Computed values

[PBEsol on r²SCAN geometries] bare Si(100) p(2x2) slab with tilted dimers, one impact of a neutral 15 eV Ar atom, perpendicular incidence, nominal impact point 0.1 Å from the topmost Si, incidence axis 0.10 Å from Si in the top layer and 1.82 Å from Si 1.4 Å below that layer, T_s = 0 K (remark: not checked against measurements; not converged with the k-mesh; one trajectory, not a mean): lasting energy change (of the relaxed slab and whatever left it, at rest, over the untouched slab and the free projectile) = 0.74 eV
[RPBE on r²SCAN geometries] HfO2(-111) (monoclinic, fluorinated, 18.3 F/nm²), one impact of a neutral 25 eV He atom, normal incidence aimed 1.14 Å from F and 1.30 Å from Hf, these being 1.0 Å above and 0.5 Å below the top respectively, slab at 0 K (remark: not checked against measurements; the slab is thin for this impact; one trajectory, not a mean): lasting energy change (of the relaxed slab holding the He and whatever left it, at rest, over the untouched slab and the free projectile) = 1.88 eV